Crystal & Symmetry & System & Functional & Result \\
\hline
Ba$_{2}$PbO$_{2}$S$_{2}$ & P2$_{1}$/m & using the Ba$_{2}$GeO$_{2}$S$_{2}$ cell parameters & DFT (r2SCAN) & average electron effective mass 0.41 mₑ \\
FeSnAl & I4mm & - & DFT (r2SCAN) & computed E$_{gap}$ 0.00 eV \\